[r²SCAN+rVV10] rocksalt sodium bromide: bulk modulus = 24 GPa; vs experiment: bulk modulus 19.9 GPa (NaCl structure, 298 K, adiabatic)
[r²SCAN+DMFT at 600 K with no U on the anions, paramagnetic, from the conductivity under 0.5 eV] N7OTi8 (space group #225): ħω_p (DMFT, σ(ω) integrated from 0 to 0.5 eV) = 5.29 eV
[Meep, on r²SCAN] Al2MgZr (space group #123): dense-line contrast of the mask = 91.5 %, best focus (BF) difference between two pitches on the photomask = 12.5 nm
[r²SCAN+rVV10] AsCaLi (111) surface (space group #62): E_surf = 1.00 J/m^2